monoclinic Pd-Au-Sn compound Pd4AuSn (space group C2/m)
functional: r²SCAN+SOC
density of states within about 0.2 eV of the Fermi level: 0.388 states/eV per atom

tetragonal copper zinc bromide (Cu2ZnBr4) (space group I-42m), (1 0 1)-oriented surface, 14.9 Å film
functional: HSEsol
ionization potential: 6.63 eV

Pt-Au compound Pt4Au, (101) slab, about 10 Å thick ({531} on the underlying cubic axes), with Ni for the outermost Pt
functional: r²SCAN
remark: doubtful
work function: 4.83 eV

PbTi3O7 (space group P21/m), Zr substituting for Ti (site 3 of 3), 1 in 12
functional: r²SCAN+rVV10
theoretical widest gap near the Fermi level: 2.336 eV
theoretical gap between filled and empty levels: 2.336 eV

hexagonal palladium tin telluride (Pd6SnTe2) (space group P-62m)
functional: GGA-PBEsol
lowest optical phonon at the zone centre (negative if imaginary): 52.01 cm⁻¹

MgRu2Ge2 (space group P4/mbm), neutral Mg-on-Ru antisite, 30-atom cell
functional: r²SCAN
density of states within about 0.4 eV of the Fermi level: 0.323 states/eV per atom

tetragonal Fe-Co-Pd compound Fe4Co3Pd(1 1 0) slab (space group I4_1/amd), 4.1 Å film
functional: GGA-PBEsol
surface energy: 2.25 J/m2

Fe2IrZn (space group Cmmm), neutral Ir-on-Zn antisite, 32-atom cell
functional: r²SCAN
remark: doubtful: it relaxed to a cell whose proportions differ from the given one's by over 8%
density of states within about 0.4 eV of the Fermi level: 0.574 states/eV per atom
spin polarisation near the Fermi level: -27.26 %
net spin moment of the cell: 52.52 μB
largest spin moment on one atom: 3.096 μB

orthorhombic La-Ir-Zn compound LaIrZn (space group Pnma), neutral lanthanum-on-iridium antisite, 24-atom cell, from the pure elements
functional: HSE
remark: doubtful: it includes the strain energy of another functional's geometry
formation energy: 3.34 eV

tetragonal Ti2Co2Ni2GaAl (space group P-4m2)
functional: r²SCAN
lattice constant a: 4.134 Å
lattice constant c: 5.860 Å

theta-CuGa2 (space group P4/mmm), (001) surface, 11.5 Å film
functional: LDA
theoretical band gap: 0.00 eV

tetragonal barium niobium oxide (Ba2Nb5O9) (space group P4/mmm), lutetium at the barium position, 1 in 4
functional: WC
remark: doubtful: it includes the strain energy of another functional's geometry
substitution energy: 2.53 eV

hexagonal zirconium aluminum nitride (Zr5Al3N) (space group P6_3/mcm), sulfur at the nitrogen position, 1 in 4
functional: HSE
density of states within about 0.4 eV of the Fermi level: 0.487 states/eV per atom

rhombohedral ordered BaSe0.5Te0.5(11-20) slab (space group R-3m), 4.8 Å film
functional: PBEsol+D3
electron affinity: 1.11 eV

tetragonal ordered Mg2In2.5Ga0.5 (space group P4/mmm), cadmium at the gallium position, 1 in 4
functional: PET-OMat-S (machine-learned potential)
substitution energy: 0.00 eV

monoclinic MgZn7SeTe7 (space group Cm), neutral tellurium self-interstitial, 32-atom cell
functional: WC
theoretical widest gap near the Fermi level: 0.504 eV
theoretical gap between filled and empty levels: 0.504 eV

antiperovskite Sr3SnO
functional: LDA
volume: 25.4 Å³/atom

monoclinic calcium silver gallium nitride (Ca2AgGaN) (space group P2_1/m)
functional: GGA-PBEsol
lowest optical phonon at the zone centre (negative if imaginary): 72.08 cm⁻¹

orthorhombic Y-Cu-In-Ga compound Y2Cu3InGa4 (space group C222), tin at the gallium position (site 1 of 3), 1 in 12
functional: r²SCAN+SOC
density of states within about 0.4 eV of the Fermi level: 0.320 states/eV per atom

orthorhombic Mg-Y-Cu compound Mg2Y2Cu(0 1 0) slab (space group Ibam), 13.5 Å film
functional: GGA-PBEsol
work function: 2.98 eV

NiCu2Al (space group R3m), (11-20) surface, 3.9 Å film
functional: r²SCAN
mean distance to the nearest neighbour: 2.399 Å
distance between the film's outermost nuclei: 2.954 Å
shortest distance between two atoms: 2.351 Å

orthorhombic sodium palladium selenide (Na2PdSe2) (space group Cmc2_1), (1 0 0)-oriented surface, 7.4 Å film
functional: optB88-vdW
remark: doubtful: it includes the strain energy of another functional's geometry
surface energy: 0.96 J/m2

hexagonal Ru-Ir compound Ru5Ir(10-10) slab (space group P-62m), 4.0 Å film
functional: r²SCAN
surface energy: 3.33 J/m2

1T-platinum disulfide, bismuth at the sulfur position, 1 in 18
functional: r²SCAN+D3(BJ)
remark: doubtful: the k-mesh, or the interpolation on it, may be too coarse
lattice constant c: 5.178 Å
change in volume per atom: 1.956 %